rock-salt InN [Fm-3m, #225], (001) surface, 4.7 Å film by DFT-PBE => surface formation energy 0.7 J m⁻²
HfSn2 [P6222], (0001) surface, 5.1 Å film by DFT-PBE => surface formation energy 1.0 J m⁻²
monoclinic As2BaNi2 [C2/m, #12], (001) surface, 4.0 Å film by DFT-PBEsol (remark: doubtful: it includes the strain energy of another functional's geometry) => surface formation energy 0.9 J m⁻²
orthorhombic CN2Ti3 [Immm, #71], (001) surface, 13.6 Å film by DFT-PBE => surface formation energy 2.6 J m⁻²
monoclinic OPTa [P2_1/c, #14], (010) surface, 5.7 Å film by DFT-PBE => surface formation energy 1.0 J m⁻²
AlB2P3 [P3m1], (11-20) surface, 3.4 Å film by DFT-PBEsol (remark: doubtful: it includes the strain energy of another functional's geometry) => surface formation energy 0.8 J m⁻²
monoclinic Al6As2P3Sb [C2, #5], (100) surface, 18.0 Å film by DFT-PBE (remark: doubtful: it includes the strain energy of another functional's geometry) => surface formation energy 0.8 J m⁻²
monoclinic AlInO3 [C2/m, #12], (100) surface, 19.2 Å film by DFT-PBE => surface formation energy 0.4 J m⁻²
rhombohedral AlAsBSb [R3m, #160], (11-20) surface, 5.8 Å film by revPBE (remark: doubtful: it includes the strain energy of another functional's geometry) => surface formation energy 0.7 J m⁻²
CoNiGeSi [P21], (100) surface, 13.7 Å film by DFT-PBE => surface formation energy 0.8 J m⁻²
orthorhombic AsNbPTa [Imm2, #44], (100) surface, 8.4 Å film by PET-MAD-S 1.6 (machine-learned potential) => surface formation energy 2.5 J m⁻²
AuGaO3 [Cc], (010) surface, 6.3 Å film by PBE+D3(BJ) (remark: doubtful: it includes the strain energy of another functional's geometry) => surface formation energy 0.8 J m⁻²
InBi [P4/nmm], (100) surface, 14.7 Å film by DFT (LDA) => surface formation energy 0.6 J m⁻²
tetragonal CoRuTaTi [P4mm, #99], (110) surface, 6.5 Å film by PET-OMat-S (machine-learned potential) => surface formation energy 2.1 J m⁻²
orthorhombic IrSi2Ta [Pmn2_1, #31], (010) surface, 11.2 Å film by DFT-PBEsol (remark: doubtful: it includes the strain energy of another functional's geometry) => surface formation energy 1.9 J m⁻²
orthorhombic PtSn4 [Ccce, #68], (110) surface, 8.3 Å film by DFT-PBE => surface formation energy 0.5 J m⁻²